Calculations on columbium (Nb) (space group No. 70) (under biaxial strain of +1.5% in the (010) plane) with EAM (force field) yield a frequency of the lowest Γ-point optical mode (negative values denote imaginary frequencies) of 100.1 1/cm.
With HSE06+D3, we obtain for ZrSe2Br2 (space group C2/m) (-1.2% biaxial strain in the (001) plane) a frequency of the lowest Γ-point optical mode (negative values denote imaginary frequencies) of 53.07 1/cm.
With PET-MAD-S 1.6+D3(BJ) (machine-learned potential), we obtain for TlGaSSe (space group P63mc) a frequency of the lowest Γ-point optical mode (negative values denote imaginary frequencies) of 18.06 1/cm.
Calculations on Ta2GeC (space group No. 194) with PET-OMat-S (machine-learned potential) yield a frequency of the lowest Γ-point optical mode (negative values denote imaginary frequencies) of 65.86 1/cm.
With DFT-r2SCAN, we obtain for MgHg2TeSSe (space group No. 4) a frequency of the lowest Γ-point optical mode (negative values denote imaginary frequencies) of 22.06 1/cm.
With DFT-HSE06, we obtain for B19 WIr (space group No. 51) (-2.25% biaxial strain in (010), no Poisson relaxation) a frequency of the lowest Γ-point optical mode (negative values denote imaginary frequencies) of 91.22 1/cm.
Calculations on MgNi2Al (space group No. 123) with HSE12s yield a frequency of the lowest Γ-point optical mode (negative values denote imaginary frequencies) of 162.9 1/cm.
With PET-OMAD-S (machine-learned potential), we obtain for cadmium indium selenide (CdIn2Se4) (space group No. 87) a frequency of the lowest Γ-point optical mode (negative values denote imaginary frequencies) of 35.71 1/cm.
With DFT-PBEsol, we obtain for CaIn2PbBr6 (space group No. 146) a frequency of the lowest Γ-point optical mode (negative values denote imaginary frequencies) of 34.11 1/cm, an average high-frequency dielectric constant of 4.473, a zero-frequency electronic refractive index (directional average) of 2.115 and a double refraction (n_e − n_o) of -0.050.
Calculations on CdHgO2 (space group I-42d) with DFT-PBEsol yield a frequency of the lowest Γ-point optical mode (negative values denote imaginary frequencies) of 32.90 1/cm.
With DFT-PBEsol, we obtain for beta-bismuth tetratitanate (+2% biaxial strain in (001), no Poisson relaxation) a frequency of the lowest Γ-point optical mode (negative values denote imaginary frequencies) of -61.80 1/cm.
With DFT-r2SCAN, we obtain for In7P6Sb (space group No. 160) a frequency of the lowest Γ-point optical mode (negative values denote imaginary frequencies) of 26.00 1/cm.
With DFT (LDA), we obtain for Al4NSb3 (space group No. 121) a frequency of the lowest Γ-point optical mode (negative values denote imaginary frequencies) of 81.85 1/cm.
Calculations on Sn2Cd4SeTe5 (space group P3m1) with DFT-r2SCAN yield a frequency of the lowest Γ-point optical mode (negative values denote imaginary frequencies) of 21.50 1/cm.
Calculations on ZrMo2SiC4 (space group No. 156) (+1% biaxial strain in (10-10), no Poisson relaxation) with PET-OMat-S (machine-learned potential) yield a frequency of the lowest Γ-point optical mode (negative values denote imaginary frequencies) of 86.06 1/cm.
With DFT-HSE06, we obtain for La2Ni3Ge (space group No. 187) (under biaxial strain of +0.5% in the (0001) plane) a frequency of the lowest Γ-point optical mode (negative values denote imaginary frequencies) of 71.21 1/cm.
With rVV10, we obtain for Pb5SnS5Te (space group No. 156) (under biaxial strain of -3% in the (11-20) plane) a frequency of the lowest Γ-point optical mode (negative values denote imaginary frequencies) of 22.47 1/cm.
Calculations on RbAgNa2SeS (space group No. 44) with DFT-HSE06 yield a frequency of the lowest Γ-point optical mode (negative values denote imaginary frequencies) of -68.36 1/cm.
With DFT-PBEsol, we obtain for NbZr2SiC4 (space group No. 156) a frequency of the lowest Γ-point optical mode (negative values denote imaginary frequencies) of 54.83 1/cm.
Calculations on Sr6Bi3IBr2 (space group No. 12) (under biaxial strain of +4.5% in the (001) plane) with DFT-PBEsol yield a frequency of the lowest Γ-point optical mode (negative values denote imaginary frequencies) of 10.12 1/cm.
With DFT-PBEsol, we obtain for silver dithionate (AgSO3) (space group No. 11) a frequency of the lowest Γ-point optical mode (negative values denote imaginary frequencies) of -421.5 1/cm, an average high-frequency dielectric constant of 5.899 and a zero-frequency electronic refractive index (directional average) of 2.429.
Calculations on Co4Ni (space group No. 71) (+2.4% biaxial strain in (100), no Poisson relaxation) with DFT-PBEsol yield a frequency of the lowest Γ-point optical mode (negative values denote imaginary frequencies) of 112.4 1/cm.
Calculations on Nb4Ni (space group Fmmm) with DFT-PBEsol yield a frequency of the lowest Γ-point optical mode (negative values denote imaginary frequencies) of 75.17 1/cm.
With CHGNet 0.3.0 (machine-learned potential), we obtain for SrAg5 (space group P6/mmm) (+3% biaxial strain in the (11-20) plane) a frequency of the lowest Γ-point optical mode (negative values denote imaginary frequencies) of 17.32 1/cm.